DFT results

| Compound | Case | Method | Remark | Fermi energy, from the orthorhombic HfO2 VBM, at which charge states 0 and -1 are equally stable [eV] | Fermi energy, from the orthorhombic HfO2 VBM, at which charge states -1 and -2 are equally stable [eV] |
|---|---|---|---|---|---|
| oxygen interstitial near the interface between orthorhombic HfO2(100) and amorphous SiO2 | 5.6 Å into the orthorhombic HfO2 from interface 2, bonded to 3 Hf + 1 O at charge 0, bonded to 3 Hf at charge -2 | TASK | one site in one model; a metastable level in HSE06; the same calculation in HSE06 missed its lab check | 2.05 | 1.18 |
| single oxygen vacancy near the interface between (100)-oriented orthorhombic HfO2 and the amorphous Al2O3 beneath it | 2.1 Å into the orthorhombic HfO2 from interface 2, at a site bonded to 3 Hf | HISS | one site in one model; a metastable level in HSE06; the same calculation in HSE06 missed its lab check | 6.17 | 5.88 |